First-principles data

Crystal  Symmetry  Case  Functional  Remark  Result
the transition state for diffusion of F into the Si/Ti-terminated C54-TiSi2(131) surface  -  axes a < b < c, the most weakly bound atom of an adsorbed layer of 5.4 F atoms/nm² (4 per cell), with the others left on the surface, between its most stable site up to 2.15 Å deep and that 2.15 to 4.3 Å deep  rev-vdW-DF2  the saddle leads to a state with a displaced host atom  maximum host displacement Δr_max due to all F atoms in the cell 0.73 Å; host-lattice strain energy per cell due to all F atoms 2.35 eV
amorphous Hf2Si2O5N2  -  reaction Si-O + HBr → Si-Br + H-O of one molecule with one Si-O bond, at one 1.64 Å bond picked for a low transition state, with the attacked Si bonded to 4 O, and the leaving O to 2 Si at an angle of 135° to the bond  PBE0-D3(BJ) on r2SCAN+rVV10 geometries  a learned potential made the glass  calculated Γ-point band gap of the cell before the molecule is introduced 4.85 eV
platinum dialuminide  Fm-3m  substitutional Li on the Al site, element-rich limits at μi = μi(pure element) or where a vacancy formation energy reaches zero, other compounds neglected  r2SCAN  not checked against measurements  solution energy of Li under Pt-rich conditions, relative to bulk Li -0.56 eV; solution energy of Li under Al-rich conditions, relative to bulk Li 0.89 eV
divanadium nitride  P-31m  substitutional Zn on the vanadium site  PBEsol on r2SCAN geometries  not checked against measurements  solution energy of Zn relative to bulk Zn and bulk V 2.73 eV
transition state for gas-phase ligand exchange between MoO₂I₂ and TiCl₄ to give MoO₂ClI and TiCl₃I  -  reaction step 2 of 2 on the singlet potential energy surface  ωB97X-D3(BJ)  -  r_Ti–I (bond formed during the reaction) 2.55 Å; Mayer bond order of the Ti–I bond formed in the reaction 1.10
Ru-Al compound Ru₂Al₃  I4/mmm  solute Ga atoms, element-rich limits at μi = μi(pure element) or where a vacancy formation energy reaches zero, other compounds neglected  optB86b-vdW on r2SCAN geometries  the same calculation in r2SCAN missed its lab check; this route is in doubt  equilibrium Ea for Ru-vacancy-assisted diffusion from the ground-state site, Ru-rich 7.43 eV; Ru-rich equilibrium activation enthalpy of diffusion via V_Al, with its most stable site as the zero of energy 2.63 eV; Al-rich equilibrium activation enthalpy of diffusion via V_Ru, with its most stable site as the zero of energy 3.48 eV; equilibrium Ea for Al-vacancy-assisted diffusion from the ground-state site, Al-rich 4.25 eV
CF₂(ads) → CF(ads) + F(ads) on the Rh(100) surface  -  -  RPBE//rev-vdW-DF2  -  reaction barrier measured from the adsorbed reactant 0.42 eV
In-Ga-Zn oxide (amorphous, 1:2:1 metal atomic ratio)  -  O atom (bonded to 1 In, 1 Ga and 1 Zn at 1.85 to 2.21 Å), quenched structure 7, no defects  HSE06 on r2SCAN geometries  such values missed their lab check; a learned potential made the glass  C_Q(¹⁷O) 5.38 MHz
arsenic-substituted Al₀.₆₇Sc₀.₃₃N in the layered hexagonal structure held planar, with 8.33% of anion sites occupied by As  -  zero pressure, one Al₃₂Sc₁₆N₄₄As₄ SQS  PBEsol  not checked against measurements  energy relative to the wurtzite phase 162.6 meV per formula unit
CCCHCHO_ads on iridium (100)  -  -  optB88-vdW//rev-vdW-DF2  the same calculation in rev-vdW-DF2 missed its lab check  formation energy E_f with respect to gaseous CH₄, H₂O and H₂ 4.27 eV
homogeneous gas-phase protolytic reaction between Ti(OH)Cl₃ and H₂O producing Ti(OH)₂Cl₂ and HCl  -  -  ωB97M-V//ωB97X-D3(BJ)  this method missed its lab check on transition metals' reaction enthalpies  enthalpy of reaction at 298 K 9.0 kJ/mol; ΔG_rxn (100 °C, 1 bar) 16.7 kJ/mol; ΔG_rxn (200 °C, 1 bar) 18.1 kJ/mol; ΔG_rxn (300 °C, 1 bar) 19.3 kJ/mol; ΔG_rxn (400 °C, 1 bar) 20.3 kJ/mol
first transition state in the aqueous cleavage of the Ge-Ge bond of GeH3-GeH3 (a cluster model of germanium) by water (helped by H3PO4)  -  3 further explicit waters, etchant at 1 mol/L, direct path with no adduct; at this point: Ge-O forms, Ge-Ge breaks and H transfer  ωB97M-V/SMD//B3LYP-D4  -  Ge-Ge Wiberg bond order (bond to the leaving group) 0.20; central Ge atomic charge (IAO) 0.73 e; IAO atomic charge on the departing Ge atom -0.33 e; Wiberg bond order (WBO) of the forming germanium–oxygen bond 0.59
gallium mononitride  -  complex of substitutional Si on the Ga site and substitutional Mn on the Ga site, charge +1, spin 2, about Cs symmetry, nucleus: Ga with 4 N at 1.93 to 1.95 Å, 3.23 Å from the atom with the most spin, mean of 2 alike  HSE06  the isotropic part lacks core polarization  smallest-magnitude principal value of the ⁶⁹Ga hyperfine tensor 12.8 MHz; intermediate-magnitude principal value of the ⁶⁹Ga hyperfine tensor 13.6 MHz; ⁶⁹Ga A-tensor eigenvalue of largest magnitude 16.3 MHz
SiO2 on Si0.75Ge0.25(001) strained to Si  -  O atom (bonded to 2 Si at 1.60 Å with an angle of 164°; 5.5 Å from the defect's centre; 3.6 Å into the amorphous SiO2 from the interface) at interstitial H (charge +1; 4.8 Å into the amorphous SiO2 from the interface) in a stack  r2SCAN ΔSCF on HSE06 geometries  atoms' shifts narrowly missed their lab check; one small model of the interface; the alloy is an ordered stand-in  O 1s chemical shift from the average binding energy in the bulk-like region of the amorphous SiO₂ in the absence of the defect 0.53 eV
the aqueous cleavage of the V-O bond of VO(OH)2-OVO(OH)2 (a cluster model of V2O5) by H3PO4  -  3 further explicit waters, etchant at 1 mol/L, a path on which the metal first binds the new group  ωB97M-V/SMD//B3LYP-D4  this method missed its lab check; includes the metal's uptake of water; the metal may hold too few waters; forms with a further bridge, which can be much lower, were left out  ΔG of the second intermediate vs. separated reactants (bond intact, new ligand other than H2O on the metal, 25 °C) 31.4 kJ/mol
glassy GeSe  -  one H2O molecule, lowest-energy interstitial site of one cell, centre 2.63 Å from the nearest pristine host atom, shortest contact with the host H···Se 2.17 Å  r2SCAN+rVV10  not checked against measurements; a learned potential made the glass  dissolution energy (referenced to the free gas, negative if favorable) -0.49 eV; zero-point correction to the dissolution energy 0.08 eV
Al(CH₃)₂Cl* ⟶ Al(CH₃)Cl* + CH₃* on Al/Sc-terminated Al₃Sc(111) with an Br areal density of 7.7 atoms per nm²  -  1.16 nm² surface supercell  harmonic transition-state theory on RPBE//rev-vdW-DF2  may be too fast, as any rise to the separated fragments isn't counted  log10(reaction probability per collision from the gas) at 300 °C, site blocking by the layer ignored -34.5
orthorhombic tritantalum pentanitride  -  substitutional Ag on the Ta site, occupying 8f with 6 N neighbours at an average 2.09 Å  r2SCAN with HSE06 band edges  less sure for a partly filled d or f shell  E(4+/2+) - E_VBM 0.31 eV; E_CBM - E(4+/2+) 1.96 eV; E(2+/2-) - E_VBM 1.34 eV; E_CBM - E(2+/2-) 0.93 eV
gallium diffusion along the CSL heterointerface of Cu(111) and β-phase Si₃N₄(0001)  -  9:1 supercell match, relative rotation 0°, with the strain (-0.3% and -0.3%) applied to Si₃N₄  r2SCAN  this method missed its lab check; an idealized interface  Ga_Cu–V_Cu pair migration barrier along [-101] 0.98 eV; Ga_Cu–V_Cu pair migration barrier along [1-21] 0.98 eV; activation energy for migration of the Ga interstitial or interstitialcy along [-101] 2.07 eV; activation energy for migration of the Ga interstitial or interstitialcy along [1-21] 2.07 eV
Cl₂ adsorption on clean P6_3mc ZnO(10-10)  -  molecular adsorbate, areal density 0.75 nm⁻²  ωB97M-V//r2SCAN+rVV10  not checked against measurements; at best metastable, as a reacted form is lower in r2SCAN+rVV10  adsorption energy, defined as E(adsorbate/surface) − E(surface) − E(free adsorbate) -0.53 eV
O-vacancy defect near the interface of an amorphous La₂O₃ film on amorphous SiO₂  -  distance from interface 1 into the amorphous SiO₂: 6.0 Å  HISS  one site in one model; one charge is only metastable; the same calculation in HSE06 missed its lab check  thermodynamic transition level ε(0/-1) relative to the valence band maximum of amorphous La₂O₃ 6.92 eV; thermodynamic transition level ε(0/-2) relative to the valence band maximum of amorphous La₂O₃ 5.95 eV
α-cristobalite SiO₂(101) terminated by 4.9 non-geminal single silanol groups per nm²  -  reaction O-Hf(NEtMe)3* + iPrOH → O-Hf(NEtMe)2(OiPr)* + HNEtMe (co-reactant's ligand exchange; following O-H* + Hf(NEtMe)4 → O-Hf(NEtMe)3* + HNEtMe; the grafted Hf is bonded to one O and one OH of the surface), surface cell area 1.63 nm²  transition-state theory on ωB97M-V//r2SCAN+rVV10  r2SCAN+rVV10 missed its lab check on barriers; the products lie above the transition state  log10 k (s⁻¹) for barrier crossing from the adsorbed state, 100 °C 9.7; log10 k (s⁻¹) for barrier crossing from the adsorbed state, 200 °C 10.4; log10 k (s⁻¹) for barrier crossing from the adsorbed state, 300 °C 10.8; log10 k (s⁻¹) for barrier crossing from the adsorbed state, 400 °C 11.1
otherwise clean InN(11-20) surface  -  reaction H2(g) + C2H5* → H* + C2H6(g) (exchange with a surface group; the molecule's H atom bonds to the surface group's C atom, and the rest of the molecule stays on the surface) at a surface In atom, next to an H-covered N atom, in-plane cell area 1.40 nm²  r2SCAN+rVV10  -  ΔZPE‡ (transition state minus adsorbed state) -0.01 eV; ZPE correction to the transition state energy, referenced to the separated reactants 0.08 eV; zero-point energy correction to the adsorption energy before reaction 0.09 eV; ZPE correction to the reaction energy, separated reactants → separated products 0.17 eV
bare monoclinic ZrO2(-111)  -  O atom (in C9H21O3Ti; bonded to C and Ti, and to Zr of the surface; one of 2 alike) of reacted Ti(OiPr)4 (split into C9H21O3Ti (on O and Zr) and C3H7O (on Zr)), coverage 0.56 per nm²  PBEsol ΔSCF on r2SCAN+rVV10 geometries  its lab check passed, but had no case like this; other products may be lower  O 1s binding energy (referenced to the vacuum level of the adsorbate-free surface, calibrated to one measured line) 536.80 eV; O 1s binding energy shift relative to the substrate peak 1.46 eV
CH3CH2CH2 adsorbed on Al/Ru-terminated RuAl(110)  -  -  optB88-vdW//rev-vdW-DF2  the same calculation in rev-vdW-DF2 missed its lab check  formation energy referenced to gas-phase CH₄ and H₂ 1.41 eV
(110)-oriented MgF₂ surface  -  ligand transfer F* + SiCl4 → Cl* + SiFCl3, which hands Cl to a top Mg atom (originally bonded to 5 F), surface unit cell of 1.58 nm²  r2SCAN+rVV10  not checked against measurements  energy of the lowest-energy bound state located relative to the separated reactants -1.13 eV
unmodified AlN (10-10) surface  -  ordered monolayer of the carboxylic acid C13H26O2 (R-COOH → RCOO* + H*, R = dodecyl, H* on a surface anion), molecules packed at 3.24 per nm², 1 to a cell  rev-vdW-DF2  -  count of tail torsion angles in the gauche state 0 per cell; mean molecule–substrate bond count 2 per molecule; mean d(O_mol–Al_surf) 1.89 Å
zinc-blende ZnS  F-43m  interstitial Cr  r2SCAN with HSE06 band edges  a lower state may be missing; less sure for a partly filled d or f shell; a charge may not be stable; an unsure finite-size correction; the host's gap may be too narrow  E(3+/2+) - E_VBM 0.15 eV; E_CBM - E(3+/2+) 3.23 eV
Ge(111) with a single hydrogen atom chemisorbed on each first-layer germanium atom  -  etch step (*Ge)SiF3 → *GeF + SiF2(g) (SiF2 leaving), 1.25 nm² supercell  HSE06-D3(BJ)//r2SCAN+rVV10 with a CCSD(T) cluster correction  r2SCAN+rVV10 missed its lab check on barriers; the saddle may be that of another motion  activation energy Ea 2.82 eV; Ea,rev (from adsorbed products) 0.14 eV; overall energy barrier (largest increase from any state to a subsequent one, including desorption) 3.06 eV
one excess Y atom in organosilicate low-k dielectric (SiCOH) with 1/4 of bridges as CH₂  -  defect charge +1, ensemble average over cells  r2SCAN  the glass is a bond-switching model  q_Bader(Y) at the starting point of migration 2.16 e; total magnetic moment in the initial state of migration 0.0 μ_B; NN distance of Y (initial state, IS, of the migration path) 1.98 Å; glass strain energy at the initial minimum of the migration path 6.45 eV
a shorted capacitor of polar (Pca21) Hf0.5Zr0.5O2 (111) between Pt(111) electrodes  -  6 cation planes thick, ordered alloy, fcc Pt strained to fit the film, abrupt single-domain model, polarization counted from cubic fluorite, with Y in place of all the outermost cations and 1/2 O removed for each outermost cation at its top interface, at the bottom electrode  PBEsol with a finer k-mesh on r2SCAN+rVV10 geometries  the same calculation in r2SCAN+rVV10 missed its lab check; an electrode reconstructed; includes any change in the interface's bonding  electron barrier with polarization pointing away from the electrode minus that with it pointing toward the electrode -0.05 eV
isolated W adatom on Mo(110) with 25% Cr in the top layer  -  -  PBEsol  the added element's arrangement is assumed  adatom–surface-atom exchange energy -0.502 eV